Simulation summary

DFT (r2SCAN) run on indium titanium nitride (In2Ti5N4) (No. 166) finished: formation energy per atom = -1.5 eV atom⁻¹
DFT (r2SCAN) run on iridium beryllium tin boride (Ir6BeSn5B) (No. 189) finished: formation energy per atom = -0.3 eV atom⁻¹
DFT (r2SCAN) run on bismuth rhenium oxide (Bi3ReO8) (No. 199) finished: formation energy per atom = -1.5 eV atom⁻¹
r2SCAN+rVV10 run on P13 Se11 Zr12 (No. 25), treated as non-magnetic finished: formation energy per atom = -1.3 eV atom⁻¹
DFT (r2SCAN) run on K2ZnSiO4 (I-4) finished: formation energy per atom = -2.3 eV atom⁻¹
DFT (r2SCAN) run on lithium calcium magnesium fluoride (Li2CaMgF6) (No. 45) finished: formation energy per atom = -3.7 eV atom⁻¹
DFT (r2SCAN) run on N2 Si1 Sr1 (No. 14) finished: formation energy per atom = -1.4 eV atom⁻¹
HSE06+D3 run on Cd1 Ga2 S2 Se2 (No. 42) finished: formation energy per atom = -0.8 eV atom⁻¹
DFT (r2SCAN) run on Y5Cl (P-3m1) finished: formation energy per atom = -0.5 eV atom⁻¹
r2SCAN+rVV10 run on cubic double perovskite Ba2AgIO6 finished: formation energy per atom = -1.7 eV atom⁻¹
DFT (r2SCAN) run on Dy2CoGa8 intermetallic (No. 123) finished: formation energy per atom = -0.5 eV atom⁻¹
DFT (r2SCAN) run on H1 Te4 Ti4 V1 (No. 87) finished: formation energy per atom = -0.7 eV atom⁻¹